{"compound": "Al₄Te₂SeS", "system": "substitutional arsenic impurity at the sulfur site in a sheet, 1 of 4 replaced", "method": "PBE+rVV10L", "remark": "doubtful", "electron affinity [eV]": 4.96}
{"compound": "Ga₂O₃", "system": "slab cut parallel to the (100) plane, approximately 12 Å thick", "method": "HSE06", "electron affinity [eV]": 4.48}
{"compound": "Ga4AlP5", "space_group": "I-4", "system": "(100) surface, 13.1 Å film", "method": "PBE", "electron affinity [eV]": 3.45}
{"compound": "SnHfO₄(100) slab", "space_group": "#65", "system": "film thickness 16.9 Å", "method": "r2SCAN", "electron affinity [eV]": 5.73}
{"compound": "cubic BAs(110) slab", "system": "film thickness 8.5 Å", "method": "PBE", "electron affinity [eV]": 4.73}
{"compound": "Li₄NF(001) slab", "space_group": "#88", "system": "film thickness 4.9 Å", "method": "LAK", "electron affinity [eV]": 1.82}
{"compound": "Al₂Ga₂PAs₃(112̄0) slab", "space_group": "#160", "system": "film thickness 5.9 Å", "method": "LDA", "electron affinity [eV]": 5.25}
{"compound": "MoW3S8", "system": "sheet", "method": "HSEsol", "electron affinity [eV]": 3.98}
{"compound": "monoclinic ZrO₂(001) slab", "space_group": "#14", "system": "film thickness 7.8 Å", "method": "HSE06@PBE", "electron affinity [eV]": 2.57, "lab value": "ZrO2 (phase not stated): electron affinity = 2.5 eV"}
{"compound": "AlSc₂N₃(101̄0) slab", "space_group": "#164", "system": "film thickness 5.3 Å", "method": "vdW-DF", "electron affinity [eV]": 2.96}
{"compound": "SnSi₃(112̄0) slab", "space_group": "#160", "system": "H-capped slab of thickness 6.1 Å", "method": "PBEsol", "electron affinity [eV]": 3.41}
{"compound": "PbSiC₂(112̄0) slab", "space_group": "#160", "system": "film thickness 3.4 Å", "method": "PBE", "electron affinity [eV]": 4.22}
{"compound": "HfSSe", "space_group": "P2/m", "system": "sheet, 3 layers", "method": "optB88-vdW", "electron affinity [eV]": 5.42}
{"compound": "HgZn5Te6", "space_group": "Cm", "system": "(010) surface, 19.5 Å film", "method": "HSE06@PBE", "electron affinity [eV]": 3.61}
{"compound": "Mg₂PCl(112̄0) slab", "space_group": "#187", "system": "film thickness 9.0 Å", "method": "PBEsol", "electron affinity [eV]": 3.28}
{"compound": "GaCrS₂Br₂", "space_group": "#25", "system": "two-dimensional crystal, 2-layer-thick film", "method": "rev-vdW-DF2", "remark": "doubtful", "electron affinity [eV]": 5.62}
{"compound": "BiSbSeTe₂(010) slab", "space_group": "#8", "system": "film thickness 8.5 Å", "method": "PBEsol", "electron affinity [eV]": 4.29}
{"compound": "tetragonal HfO₂(100) slab", "system": "film thickness 5.4 Å", "method": "r2SCAN", "electron affinity [eV]": 1.84, "lab value": "HfO2 (phase not stated): electron affinity = 2.7 eV"}
{"compound": "Ge₅STe₄(010) slab", "space_group": "#8", "system": "film thickness 8.1 Å", "method": "HSE06", "electron affinity [eV]": 3.86}
{"compound": "Ga₂InP₃(100) slab", "space_group": "#119", "system": "film thickness 7.9 Å", "method": "HSE06@PBE", "electron affinity [eV]": 3.83}
{"compound": "RhAgO₂(101̄0) slab", "space_group": "#194", "system": "film thickness 13.2 Å", "method": "PW91", "electron affinity [eV]": 4.55}
{"compound": "GeSi2", "space_group": "P-3m1", "system": "(11-20) surface, 3.9 Å film, hydrogen-capped", "method": "PBEsol", "electron affinity [eV]": 3.01}
{"compound": "ZrGeO4", "space_group": "Cmmm", "system": "(010) surface, 13.4 Å film", "method": "PBEsol", "electron affinity [eV]": 6.13}
{"compound": "GaCuSSe(010) slab", "space_group": "#9", "system": "film thickness 7.7 Å", "method": "PBEsol", "electron affinity [eV]": 3.97}